Calculations on caesium sulphide (Cs2S) (space group Fm-3m) with RPA@r²SCAN yield an E_form of -1.3 eV/atom. Measurements on Cs2S (Pnma) find a formation enthalpy of -360 kJ/mol (298 K).